compound, symmetry, case, theory, remark, formation enthalpy [eV]
Ga3PSb2, P3m1, "neutral gallium-on-antimony antisite (site 2 of 2), 24-atom cell, from the pure elements", DFT (PBEsol), -, 0.87
In4P3Sb, P3m1, "neutral Sb-on-In antisite (site 3 of 4), 32-atom cell, from the pure elements", DFT (PBE), -, 1.63
vacancy-ordered double perovskite Rb2TeCl6, -, "neutral native chlorine interstitial, 36-atom cell, from the pure elements", DFT (PBEsol), doubtful: it includes the strain energy of another functional's geometry, 0.87
PbSb2O6-type SrSb2O6, -, "neutral native strontium interstitial, 27-atom cell, from the pure elements", DFT (PBE), doubtful, -0.36